Computed values

1. Ti3Si (P42/n, No. 86): r²SCAN+rVV10//rev-vdW-DF2 (remark: not checked against measurements) ΔfG at T = 200 °C within the harmonic approximation -0.541 eV atom⁻¹, ΔfG at T = 300 °C within the harmonic approximation -0.539 eV atom⁻¹, ΔfG at T = 400 °C within the harmonic approximation -0.537 eV atom⁻¹
2. gaseous CHBr2, name: dibromomethyl radical: ωB97X-D3(BJ) carbon–hydrogen distance 1.079 angstrom, C–Br distance (center to ligand) 1.844 angstrom, ∠Br–C–Br 120 °, Br–C–H angle 118 °
3. gallium zinc oxide (amorphous, 1 Ga per 5 Zn), Zn atom (bonded to 4 O; 3.98 Å from the defect) at an O vacancy holding one H (charge +1; as H on metal; the missing O was bonded to 2 Ga and 1 Zn; nearest metals Ga at 1.7 Å, Zn at 1.8 Å, Ga at 3.0 Å, Zn at 3.5 Å and Zn at 3.5 Å): LAK on r²SCAN geometries (remark: such values missed their lab check; a learned potential made the glass; includes a lasting rearrangement of the glass) nuclear quadrupole coupling constant C_Q of ⁶⁷Zn 25.6 MHz
4. the intermediate in the aqueous cleavage of the Si-N bond of Si(OH)3-NHSiH3 (a cluster model of silicon nitride) by H2PO4⁻, 3 further explicit waters, etchant at 1 mol/L, associative path; at this point: adduct: B3LYP-D4/C-PCM Si–N distance to the leaving group 2.017 angstrom
5. non-crystalline Al2O3 with 7.2 surface OH groups per square nanometer, reaction O-H* + MoO2Cl2 → O-MoO2Cl* + HCl at a full inhibitor layer of butyltrihydroxysilane (bound by Si(nBu)(OH)3 + OH* → SiC4H11O3* + H2O; 3.6 per nm²), less one molecule per cell,, 1.11 nm² cell: HSE06-D3(BJ)//r²SCAN+rVV10 (remark: not checked against measurements; one patch of a glass that a learned potential made; the slab has a lower form) adsorbed-product state energy with respect to the isolated reactants -0.88 eV
6. TaOF2⁻ + F dissociation channel of electron attachment to an isolated TaOF3 molecule: B2GP-PLYP-D3(BJ)//ωB97X-D3(BJ) (remark: not checked against measurements) 0 K thermochemical threshold energy 4.74 eV
7. ordered Hf0.5Zr0.5O2 (Pc, No. 7), Pt-on-Hf substitution (Pt_Hf), net spin 0 μB at charge -2 and 1 μB at charge -3, in a metastable form at charge -2: DFT-r2SCAN (remark: it has rearranged away from the named sites; one charge is never the lowest (negative U); the carrier changes its orbital on the way; the host also self-traps holes; such barriers missed their lab check, and real ones can be far lower) hole capture barrier Eb (classical, CCD, initial charge state q = -3) 0.91 eV, nonradiative hole capture barrier in the Marcus approximation, charge state -3 before capture 0.45 eV
8. an extra Mg atom in hydrogenated amorphous silicon carbide (SiC:H) with 42% H, charge +1, mean over cells' lowest sites: DFT-r2SCAN (remark: the glass is a bond-switching model; charge or spin leaves the guest in some cells) N↑ − N↓ 1 μB
9. Ti2CN (I41/amd, No. 141), Mo-on-Ti substitution (Mo_Ti), an ordered alloy: DFT-r2SCAN (remark: not checked against measurements) heat of solution of molybdenum (references: bulk Mo and bulk Ti) 2.52 eV
10. initially bare Al(110), after adsorbing 4.4 F per nm², 0.90 nm² cell: r²SCAN+rVV10 (remark: a rebuilt layer, which a real surface needn't reach; from a provisional projection) ⟨ICOHP⟩ of F–Al bonds for an added F atom bound to 2 Al with at least one of them over 0.6 Å higher than itself -4.83 eV, F–Al bond order ⟨ICOBI⟩ for added F with 2-fold Al coordination and at least one bonded Al more than 0.6 Å above it 0.37
11. neutral Zn atom interacting with a neutral I atom in vacuum, lowest electronic state found, classical scattering by the repulsive part of the potential, by centre-of-mass energy: scalar-relativistic LDA (remark: not checked against measurements) momentum transfer cross-section σmt at a collision energy of 100 eV 4.46 Å², momentum transfer cross-section σmt at a collision energy of 300 eV 2.86 Å², momentum transfer cross-section σmt at a collision energy of 1000 eV 1.61 Å², momentum transfer cross-section σmt at a collision energy of 3000 eV 0.846 Å²
12. H-terminated Si(001)-(2×1) apart from the reaction site, with one subsurface As atom directly below the reaction site, reaction Si2H6(g) → SiH3* + SiH3* (dissociative adsorption) at the two atoms of one dimer (bare Si and bare Si), 2.36 nm² cell: r²SCAN+rVV10 final-state Si–Si bond length for the shorter of the two newly formed bonds 2.33 angstrom, d(Si–Si) in the product, longer of two new bonds 2.35 angstrom